First-principles data

With r2SCAN+SOC, we obtain for Te substituting for Sb in Ga4NP2Sb in Pmm2 (1 in 4) a substitutional energy of -0.26 eV. With vdW-DF2, we obtain for MgY2CoO6 in No. 148 a D(E) averaged from about 0.2 eV below to about 0.2 eV above EF of 0.524 states/eV per atom, a spin polarization P close to the Fermi level of -98.67 % and a largest atomic spin magnetic moment of 0.703 Bohr magnetons.